formula, symmetry, method, result
CaGeSi, R-3m, r2SCAN meta-GGA, Fermi-level density of states 0.17 per eV per atom
CaPd4AlSn2, R-3m, r2SCAN meta-GGA, DOS at E_F with SOC 0.38 per eV per atom
CeNi(PO4)2, P-3m1, r2SCAN+U, hole effective mass in the ab plane 2.1 m₀; effective hole mass along the crystallographic c axis 4.9 m₀
La8In2Al, C2/m, r2SCAN meta-GGA, plasma energy 2.06 eV; rms electron group velocity at E_F 2.35 ×10⁵ m/s; ρλ 29.4 ×10⁻¹⁶ Ω m²; minimum plasma frequency 1.90 eV; maximum Drude plasma frequency 2.32 eV; ρλ product along the best axis 24.6 ×10⁻¹⁶ Ω m²